Simulation summary

formula  case  method  remark  electronic adsorption energy ΔE_ads, exothermic negative [eV]
SiH3Cl adsorbed on OH-terminated amorphous Al2O3 (7.2 OH nm⁻²)  molecular adsorption, coverage 0.90 nm⁻²  RPBE-D3//r²SCAN+rVV10  not checked against measurements; one small patch, and a learned potential made the glass; the surface is metastable, as it has a lower form; a bond of the surface opens  -0.90
EtCOOH adsorbed on amorphous HfO2 with 6.7 OH per nm²  coverage 0.84 per nm², intact  ωB97M-V//r²SCAN+rVV10  not checked against measurements; one small patch, and a learned potential made the glass  -1.51
AlMe3 adsorbed on fluorinated bixbyite Y2O3(111), with 3.1 bridging F per nm²  coverage 0.52 per nm², intact  RPA@PBEsol//r²SCAN+rVV10  not checked against measurements; counts from the monomer, though the vapour can be largely dimers  -2.27
HNMe2 adsorbed on Si(110), with one H on each top Si atom  molecular adsorption, coverage 0.80 nm⁻²  r²SCAN+rVV10  not checked against measurements  -0.33